Calculations on V₂CrS₄ [No. 12] with DFT (r2SCAN) yield a mean Bader basin volume (Cr) of 9.6 Å³, a mean Bader basin volume (V) of 9.7 Å³ and a mean Bader basin volume (S) of 21.4 Å³.
Calculations on C14H11CdClN4S [P-1] with r²SCAN+rVV10 yield a mean Bader basin volume (Cd) of 15.7 Å³, a mean Bader basin volume (C) of 10.3 Å³, a mean Bader basin volume (N) of 14.7 Å³, a mean Bader basin volume (H) of 6.4 Å³, a mean Bader basin volume (S) of 29.5 Å³ and a mean Bader basin volume (Cl) of 32.3 Å³.
With r²SCAN+rVV10, we obtain for IrBiBr₆ [No. 5] a mean Bader basin volume (Bi) of 22.2 Å³, a mean Bader basin volume (Ir) of 16.5 Å³ and a mean Bader basin volume (Br) of 34.7 Å³.
With r²SCAN+rVV10, we obtain for In₂BiTlBr₆ [No. 14] a mean Bader basin volume (Tl) of 31.9 Å³, a mean Bader basin volume (Bi) of 21.9 Å³, a mean Bader basin volume (In) of 30.9 Å³ and a mean Bader basin volume (Br) of 38.1 Å³.
Calculations on Pu₃LiCs₄O₁₂ [No. 87] with r²SCAN+U yield a mean Bader basin volume (Cs) of 29.2 Å³, a mean Bader basin volume (Li) of 4.8 Å³, a mean Bader basin volume (Pu) of 13.8 Å³ and a mean Bader basin volume (O) of 14.9 Å³.
Calculations on C13H12N4O2 [P-1] with r²SCAN+rVV10 yield a mean Bader basin volume (C) of 9.4 Å³, a mean Bader basin volume (H) of 5.6 Å³, a mean Bader basin volume (O) of 16.0 Å³ and a mean Bader basin volume (N) of 16.2 Å³.
Calculations on C12H8Cl2N2 [P21/c] with r²SCAN+rVV10 yield a mean Bader basin volume (C) of 10.3 Å³, a mean Bader basin volume (H) of 6.3 Å³, a mean Bader basin volume (N) of 14.7 Å³ and a mean Bader basin volume (Cl) of 29.1 Å³.
With r²SCAN+rVV10, we obtain for K3Ag2Br7 [I4/mmm] a mean Bader basin volume (K) of 23.5 Å³, a mean Bader basin volume (Ag) of 16.5 Å³ and a mean Bader basin volume (Br) of 37.7 Å³.
Calculations on AlCo₄Zr [No. 216] with DFT (r2SCAN) yield a mean Bader basin volume (Zr) of 13.1 Å³, a mean Bader basin volume (Co) of 13.6 Å³ and a mean Bader basin volume (Al) of 10.6 Å³.
With r²SCAN+rVV10, we obtain for ZrHI₃ [No. 46] a mean Bader basin volume (Zr) of 14.1 Å³, a mean Bader basin volume (H) of 7.7 Å³ and a mean Bader basin volume (I) of 50.4 Å³.
With DFT (r2SCAN), we obtain for Ba2Cu2TeSeF2 [P4mm] a mean Bader basin volume (Ba) of 24.6 Å³, a mean Bader basin volume (Cu) of 14.9 Å³, a mean Bader basin volume (Te) of 35.6 Å³, a mean Bader basin volume (Se) of 29.4 Å³ and a mean Bader basin volume (F) of 14.9 Å³.
With r²SCAN+rVV10, we obtain for Al₂InAg₃Se₆ [No. 82] a mean Bader basin volume (Ag) of 23.3 Å³, a mean Bader basin volume (In) of 20.7 Å³, a mean Bader basin volume (Al) of 6.3 Å³ and a mean Bader basin volume (Se) of 33.5 Å³.